[r2SCAN+D3(BJ)] P₂S₃ [P2₁/m]: mean distance between the phosphorus site and the 5 closest atoms = 2.402 angstrom